DFT results

1. LiCuUTe₃ in P2₁/m, monoclinic: r2SCAN+rVV10 electron occupation of the 3d subshell per copper atom 9.8, occupied Cu 3d band center relative to the Fermi level -2.99 eV, electron occupation of the 6d subshell per uranium atom 2.5, electron occupation of the 5f subshell per uranium atom 3.0, occupied U 5f band center relative to the Fermi level -1.04 eV, electron occupation of the 5s subshell per tellurium atom 1.7
2. La3RhAuO in P21/m: r2SCAN electron occupation of the 5d subshell per gold atom 9.6, occupied Au 5d band center relative to the Fermi level -4.82 eV, electron occupation of the 2p subshell per oxygen atom 4.7, occupied O 2p band center relative to the Fermi level -4.89 eV